Computed values

Crystal & Space group & Theory & Result \\
\hline
Os(NH3)4(NO)Cl3 & I4mm & r2SCAN+rVV10 & nearest neighbours (N–H) 1.02 Å; nearest neighbours (O–N) 1.16 Å; nearest neighbours (Os–N) 1.73 Å; nearest neighbours (H–Cl) 2.34 Å; nearest neighbours (Os–Cl) 2.34 Å \\
Ba$_{4}$ScRu$_{3}$O$_{12}$ & R$\bar{3}$m, No. 166 & DFT (r2SCAN) & nearest neighbours (Ru–O) 1.94 Å; nearest neighbours (Sc–O) 2.09 Å; nearest neighbours (Ba–O) 2.84 Å \\
CsCuPuSe3 & Cmcm & r2SCAN+rVV10 & nearest neighbours (Cu–Se) 2.41 Å; nearest neighbours (Pu–Se) 2.81 Å; nearest neighbours (Cs–Se) 3.58 Å \\
VNiRuGa & I$\bar{4}$m2, No. 119 & DFT (r2SCAN) & nearest neighbours (Ni–Ga) 2.58 Å; nearest neighbours (V–Ni) 2.58 Å; nearest neighbours (V–Ru) 2.58 Å \\